Computed values

[MACE-MPA-0 (machine-learned potential)] Al3In3As5Sb (space group Cm, monoclinic), neutral antisite antimony on the indium sublattice (Sb_In) (site 2 of 3), 36-site supercell, all Δμ = 0 relative to the elemental phases: energy of formation = 1.1 eV
[PW91] Tl3AsSe3 (thallium arsenic selenide) (space group R3m, rhombohedral), iodine dopant on a selenium site (I_Se), 1 out of 12 (remark: doubtful: the moment doesn't fit the electron count, so bands are partly filled on this k-mesh): calculated max. energy gap near E_F = 0.543 eV, calculated E_gap (HOMO-LUMO) = 0.000 eV; vs measured: undoped Tl3AsSe3 (R3m): band gap = 1.3 eV
[r2SCAN] CSi3 (space group R3m, rhombohedral): mean density of states in a window of roughly ±0.2 eV centred on E_F = 0.200 states/eV per atom, Fermi velocity averaged over the Fermi surface = 8.140 10⁵ m/s
[LDA] GaInSe2 (space group R3m, rhombohedral): heat of formation = -0.5 eV per atom
[PET-OMAD-S (machine-learned potential)] Sn2CSi5 (space group Cmm2), neutral Si vacancy (site 2 of 3), 32-atom cell, from the pure elements: energy of formation = 0.9 eV
[PBEsol] Mg4S3Te (11-20) surface (space group P3m1, trigonal), film 6.2 angstroms in thickness: surface energy γ = 0.5 J/m2
[PBE] BiBaLi (space group P-62m, hexagonal): calculated energy band gap = 0.5 eV
[PBE] PbCdNa2 (110) surface (space group F-43m, cubic), film 5.3 angstroms in thickness (remark: doubtful): mean density of states in a window of roughly ±0.2 eV centred on E_F = 0.174 states/eV per atom